gas-phase ligand exchange between WF₆ and SiCl₄ to form WClF₅ and SiCl₃F was studied in ωB97M-V//ωB97X-D3(BJ) (remark: not checked against measurements), where its ΔH of reaction at 298 K equals -9.3 kJ mol⁻¹, its reaction Gibbs energy ΔrG at 100 °C and 1 bar equals -18.8 kJ mol⁻¹, its reaction Gibbs energy ΔrG at 200 °C and 1 bar equals -21.4 kJ mol⁻¹, its reaction Gibbs energy ΔrG at 300 °C and 1 bar equals -23.9 kJ mol⁻¹ and its reaction Gibbs energy ΔrG at 400 °C and 1 bar equals -26.4 kJ mol⁻¹.

Within CCSD(T)//ωB97X-D3(BJ), gas-phase ligand exchange between HfCl₄ and BH₃ to form HfHCl₃ and BH₂Cl (remark: not checked against measurements) is found to have a ΔH of reaction at 298 K of 102.6 kJ mol⁻¹.

Within r2SCAN-D4//PBE0-D3(BJ), the gas-phase reaction SnMe3(NEt2) → SnHMe3 + EtN=CHMe (remark: not checked against measurements) is found to have an enthalpy change of the reaction at 298 K of 69.8 kJ mol⁻¹.

the gas-phase reaction Zn(NMe2)2 + HF → ZnF(NMe2) + HNMe2 was studied in CCSD(T)//PBE0-D3(BJ) (remark: not checked against measurements), where its enthalpy change of the reaction at 298 K equals -45.6 kJ mol⁻¹.

Within RPBE//PBE0-D3(BJ), the gas-phase reaction Ni(CH2CHCH2)2 → Ni + CH2CHCH2CH2CHCH2 (remark: not checked against measurements; a ground state's spin is unsure) is found to have a molar reaction enthalpy at 298 K of 306.5 kJ mol⁻¹.

the gas-phase reaction La(nPr)3 → LaH(nPr)2 + propene was studied in PBE0-D3(BJ) (remark: not checked against measurements), where its enthalpy change of the reaction at 298 K equals 123.1 kJ mol⁻¹ and its entropy change of the reaction at 298 K and 1 bar equals 188 J/(mol K).

the gas-phase reaction Mo(NtBu)2(NMe2)2 + SiH4 → Mo(NtBu)2H(NMe2) + SiH3(NMe2) was studied in PBE0-D3(BJ) (remark: not checked against measurements), where its enthalpy change of the reaction at 298 K equals 17.2 kJ mol⁻¹ and its entropy change of the reaction at 298 K and 1 bar equals 36 J/(mol K).

the gas-phase oxidative addition Ir(C2H4)(acac) + SiH4 → IrH(C2H4)(SiH3)(acac) (acac: acetylacetonate) was studied in PW6B95-D3(BJ)//ωB97X-D3(BJ) (remark: the same calculation in ωB97M-V missed its lab check on transition metals' reaction enthalpies), where its ΔH of reaction at 298 K equals -226.0 kJ mol⁻¹.

Within PBE0-D3(BJ), the gas-phase reaction Si(NMe2)3(O2CH) → SiH(NMe2)3 + CO2 (remark: not checked against measurements) is found to have an enthalpy change of the reaction at 298 K of 90.4 kJ mol⁻¹ and an entropy change of the reaction at 298 K and 1 bar of 144 J/(mol K).

the gas-phase reaction SiMe3(NC4H8) + HF → SiMe2F(NC4H8) + CH4 (NC4H8: pyrrolidino) was studied in CCSD(T)//PBE0-D3(BJ), where its enthalpy change of the reaction at 298 K equals -162.0 kJ mol⁻¹.

Within CCSD(T)//PBE0-D3(BJ), the gas-phase reaction AlH2(N(CH3)2) → AlH(N(CH3)2) + H (remark: not checked against measurements) is found to have a molar reaction enthalpy at 298 K of 360.1 kJ mol⁻¹.

the gas-phase oxidative addition RhCp(CO) + SiH2Cl2 → Rh(SiH2Cl)CpCl(CO) was studied in r2SCAN-D4//ωB97X-D3(BJ) (remark: the same calculation in ωB97M-V missed its lab check on transition metals' reaction enthalpies), where its ΔH of reaction at 298 K equals -160.8 kJ mol⁻¹.

the gas-phase proton-transfer reaction Rh(CH₂CHCH₂)₃ + HCOOH → Rh(CH₂CHCH₂)₂(HCOO) + CH₃CHCH₂ was studied in PW6B95-D3(BJ)//ωB97X-D3(BJ) (remark: the same calculation in ωB97M-V missed its lab check on transition metals' reaction enthalpies), where its ΔH of reaction at 298 K equals -44.6 kJ mol⁻¹.

the insertion reaction IrCl(CO)₃ + SiH₂ → Ir(SiH₂Cl)(CO)₃ in the gas phase was studied in PW6B95-D3(BJ)//ωB97X-D3(BJ) (remark: the same calculation in ωB97M-V missed its lab check on transition metals' reaction enthalpies), where its ΔH of reaction at 298 K equals -291.1 kJ mol⁻¹.

Within ωB97M(2)//PBE0-D3(BJ), the gas-phase reaction Zn(tBu)Cl → ZnHCl + Me2C=CH2 (remark: not checked against measurements) is found to have an enthalpy change of the reaction at 298 K of 79.8 kJ mol⁻¹.

the gas-phase reaction Ir(EtCp)(CO)2 + H2 → IrH(CO)2 + EtCpH was studied in ωB97M-V//PBE0-D3(BJ) (remark: not checked against measurements), where its enthalpy change of the reaction at 298 K equals 212.7 kJ mol⁻¹, its reaction free energy at 298 K and 1 bar equals 191 kJ mol⁻¹, its reaction free energy at 500 K and 1 bar equals 175 kJ mol⁻¹ and its reaction free energy at 700 K and 1 bar equals 161 kJ mol⁻¹.

Within ωB97M-V//ωB97X-D3(BJ), the oxidative addition W(CO)₅(g) + Si₂H₆(g) → W(SiH₃)₂(CO)₅(g) (remark: this method missed its lab check on transition metals' reaction enthalpies; the bond is only partly broken in the product) is found to have a ΔH of reaction at 298 K of -101.9 kJ mol⁻¹, a reaction Gibbs energy ΔrG at 100 °C and 1 bar of -37.3 kJ mol⁻¹, a reaction Gibbs energy ΔrG at 200 °C and 1 bar of -19.9 kJ mol⁻¹, a reaction Gibbs energy ΔrG at 300 °C and 1 bar of -2.7 kJ mol⁻¹ and a reaction Gibbs energy ΔrG at 400 °C and 1 bar of 14.4 kJ mol⁻¹.

the gas-phase proton-transfer reaction RuCl₄ + CH₃OH → Ru(CH₃O)Cl₃ + HCl was studied in r2SCAN-D4//ωB97X-D3(BJ) (remark: the same calculation in ωB97M-V missed its lab check on transition metals' reaction enthalpies; a ground state's spin is unsure), where its ΔH of reaction at 298 K equals 16.4 kJ mol⁻¹.

Within CCSD(T)//PBE0-D3(BJ), the gas-phase reaction AlH(CH3)2 → AlH(CH2) + CH4 (remark: not checked against measurements) is found to have a molar reaction enthalpy at 298 K of 254.8 kJ mol⁻¹.

the gas-phase reaction P(NEt2)3 + H2O → P(NEt2)2(OH) + HNEt2 was studied in ωB97M-V//PBE0-D3(BJ) (remark: not checked against measurements), where its enthalpy change of the reaction at 298 K equals -24.0 kJ mol⁻¹, its reaction free energy at 298 K and 1 bar equals -38 kJ mol⁻¹, its reaction free energy at 500 K and 1 bar equals -49 kJ mol⁻¹ and its reaction free energy at 700 K and 1 bar equals -59 kJ mol⁻¹.

the gas-phase reaction V(OiPr)4 + NH3 → V(NH2)(OiPr)3 + iPrOH was studied in PBE0-D3(BJ) (remark: not checked against measurements), where its enthalpy change of the reaction at 298 K equals 52.0 kJ mol⁻¹ and its entropy change of the reaction at 298 K and 1 bar equals 39 J/(mol K).

Within CCSD(T)//ωB97X-D3(BJ), gas-phase ligand exchange between RhCl(PF₃)₂ and Si₂H₆ to form RhH(PF₃)₂ and SiH₃SiH₂Cl (remark: not checked against measurements) is found to have a ΔH of reaction at 298 K of 16.9 kJ mol⁻¹.

the silylation channel of the gas-phase AlCl₃ + SiHCl₃ reaction leading to Al(SiCl₃)Cl₂ + HCl was studied in r2SCAN-D4//ωB97X-D3(BJ) (remark: not checked against measurements), where its ΔH of reaction at 298 K equals 147.1 kJ mol⁻¹.

Within PBE0-D3(BJ), the gas-phase reaction Hf(NEt2)4 → Hf(NHEt)(NEt2)3 + C2H4 (remark: not checked against measurements) is found to have an enthalpy change of the reaction at 298 K of 86.5 kJ mol⁻¹ and an entropy change of the reaction at 298 K and 1 bar of 165 J/(mol K).